Computed values

amorphous InGaZnO4, Ga atom (bonded to 4 O at 1.81 to 1.90 Å), defect-free, quenched sample 3 | r2SCAN with semicore states (remark: such values missed their lab check; a learned potential made the glass) | quadrupole coupling C_Q of ⁷¹Ga 11.3 MHz